Simulation summary

## amorphous SiBCN containing 8 atomic percent hydrogen (modeled as Si28B24N54C8H10), one Kr atom, at one cell's lowest site, centred 2.6 Å from the nearest atom of the undisturbed glass, closest contact Kr to H 2.64 Å, at rest
r2SCAN+rVV10 results
remark: the glass is a bond-switching model
krypton partial charge from Bader analysis: 0.00 e
Δr_max of the host atoms: 0.09 Å
glass strain energy: 0.04 eV

## organosilicate glass (SiCOH) with one methyl group to three Si (modelled as Si30C10O55H30), one Kr atom, at one cell's bottleneck, centred 1.23 Å from the nearest atom of the undisturbed glass, closest contact Kr to H 2.73 Å, at the transition state
r2SCAN+rVV10 results
remark: the glass is a bond-switching model
krypton partial charge from Bader analysis: 0.01 e
Δr_max of the host atoms: 2.28 Å
glass strain energy: 0.78 eV

## SiN:H (amorphous, H content 20 at.%, model Si44N62H26), one Kr atom, at one cell's bottleneck, in a ring of 7 Si and 7 N atoms, centred 1.42 Å from the nearest atom of the undisturbed glass, closest contact Kr to H 2.19 Å, at the transition state
r2SCAN+rVV10 results
remark: the glass is a bond-switching model; bonds of the glass change
krypton partial charge from Bader analysis: -0.01 e
Δr_max of the host atoms: 2.29 Å
glass strain energy: 2.35 eV
residual E_strain (gas removed): 0.22 eV

## organosilicate glass (SiCOH) with two methyl groups to three Si (modelled as Si27C18O45H54), one Kr atom, at one cell's lowest site, centred 2.77 Å from the nearest atom of the undisturbed glass, closest contact Kr to H 2.90 Å, at rest
r2SCAN+rVV10 results
remark: the glass is a bond-switching model
krypton partial charge from Bader analysis: 0.01 e
Δr_max of the host atoms: 0.20 Å
glass strain energy: 0.01 eV

## vitreous HfO2, one Kr atom, at one cell's lowest site, centred 1.94 Å from the nearest atom of the undisturbed glass, closest contact Kr to O 2.70 Å, at rest
r2SCAN+rVV10 results
remark: a learned potential made the glass; bonds of the glass change
krypton partial charge from Bader analysis: 0.01 e
Δr_max of the host atoms: 1.14 Å
glass strain energy: 1.16 eV
residual E_strain (gas removed): 0.17 eV

## vitreous Si3N4, one Kr atom, at one cell's bottleneck, in a ring of 5 Si and 5 N atoms, centred 1.68 Å from the nearest atom of the undisturbed glass, closest contact Kr to Si 2.39 Å, at the transition state
r2SCAN+rVV10 results
remark: a learned potential made the glass; bonds of the glass change; a lower path may be missing
krypton partial charge from Bader analysis: -0.07 e
Δr_max of the host atoms: 1.37 Å
glass strain energy: 3.77 eV
residual E_strain (gas removed): 2.03 eV

## fluorinated silica glass (SiOF) at 7 at.% F (simulated as Si36F8O68), one Kr atom, at one cell's lowest site, centred 3.07 Å from the nearest atom of the undisturbed glass, closest contact Kr to F 3.13 Å, at rest
r2SCAN+rVV10 results
remark: the glass is a bond-switching model
krypton partial charge from Bader analysis: 0.02 e
Δr_max of the host atoms: 0.10 Å
glass strain energy: 0.01 eV

## vitreous HfSiO4, one Kr atom, at one cell's bottleneck, in a ring of 4 Hf, 2 Si and 6 O atoms, centred 2.04 Å from the nearest atom of the undisturbed glass, closest contact Kr to O 2.67 Å, at the transition state
r2SCAN+rVV10 results
remark: a learned potential made the glass; the top is approximate, as no saddle converged
krypton partial charge from Bader analysis: 0.02 e
Δr_max of the host atoms: 0.65 Å
glass strain energy: 0.92 eV

## vitreous Al2O3, one Kr atom, at one cell's lowest site, centred 2.48 Å from the nearest atom of the undisturbed glass, closest contact Kr to O 2.71 Å, at rest
r2SCAN+rVV10 results
remark: a learned potential made the glass
krypton partial charge from Bader analysis: -0.01 e
Δr_max of the host atoms: 0.29 Å
glass strain energy: 0.32 eV

## P-doped amorphous SiO2 (PSG) with eight Si atoms for every P atom (simulation cell Si32P4O74), one Kr atom, at one cell's lowest site, centred 3.29 Å from the nearest atom of the undisturbed glass, closest contact Kr to O 3.32 Å, at rest
r2SCAN+rVV10 results
remark: the glass is a bond-switching model
krypton partial charge from Bader analysis: 0.01 e
Δr_max of the host atoms: 0.03 Å
glass strain energy: 0.00 eV

## amorphous sp² network of BN, one Kr atom, at one cell's lowest site, centred 3.19 Å from the nearest atom of the undisturbed glass, closest contact Kr to B 3.19 Å, at rest
r2SCAN+rVV10 results
remark: the glass is a bond-switching model
krypton partial charge from Bader analysis: 0.00 e
Δr_max of the host atoms: 0.03 Å
glass strain energy: 0.00 eV